Simulation summary

crystal & symmetry & system & functional & remark & surface energy [J/m2] & expt. \\
\hline
Pb2SSe & Pmn21 & (100) surface, 4.3 Å film & PET-OMAD-S (machine-learned potential) & doubtful & 0.26 & - \\
bcc Ta & - & (110) facet, d_slab = 9.3 Å & EAM (force field) & - & 1.97 & Ta (Im-3m): mean surface energy 2.5 J/m² (solid at melting point) \\
AlO₃Y & R3̄c, No. 167 & (112̄0) facet, d_slab = 7.9 Å & DFT-PBEsol & - & 1.44 & - \\
Au₂CuSn₃ & R3̄c, No. 167 & (112̄0) facet, d_slab = 3.7 Å & PET-OMAD-S (machine-learned potential) & - & 0.60 & - \\
HgZnS2 & P3m1 & (11-20) surface, 5.9 Å film & DFT-PBEsol & - & 0.29 & - \\
HfO₂ & P4₂/nmc, No. 137 & (100) facet, d_slab = 7.1 Å & DFT-PBE & doubtful: it includes the strain energy of another functional's geometry & 0.98 & - \\
MoRu & P6̄m2, No. 187 & (112̄0) facet, d_slab = 8.2 Å & DFT-PBE & doubtful: it includes the strain energy of another functional's geometry & 2.59 & - \\
WMo2C3 & Cm & (010) surface, 8.7 Å film & DFT (r2SCAN) & - & 3.68 & - \\
wurtzite CdS & P6₃mc, No. 186 & (112̄0) facet, d_slab = 8.4 Å & revPBE & doubtful: it includes the strain energy of another functional's geometry & 0.31 & - \\
YbBiSb & Amm2 & (010) surface, 6.9 Å film & DFT-PBE & - & 0.68 & - \\
Mo₃W & Cmmm, No. 65 & (010) facet, d_slab = 4.5 Å & EAM (force field) & - & 2.26 & - \\
GeHgSe₂ & Pmn2₁, No. 31 & (100) facet, d_slab = 9.8 Å & LAK & doubtful: it includes the strain energy of another functional's geometry & 0.26 & - \\